Calculated properties

Crystal & System & Functional & Remark & Minimum B-Ru internuclear distance [Å] & Minimum B-Al internuclear distance [Å] & net atomic charge of the B solute from Bader analysis [e] & Solute-induced expansion normal to the boundary (relative to the clean boundary) [Å] \\
\hline
interstitially dissolved B at the Σ3 (111)[1-10] symmetric tilt grain boundary in CsCl-type RuAl & 1.62 solute atoms/nm² & DFT-r2SCAN & the solute changed the boundary's structure & 1.94 & 2.16 & -0.41 & 0.14 \\